An As_Sn center (next to 1 Si and 3 Sn) in SnSi2 (C2/m, No. 12) (8.33% As-doped) was studied in GGA-PBE, where its electronic density of states near the Fermi level (within about 0.4 eV) equals 0.164 states/eV per atom.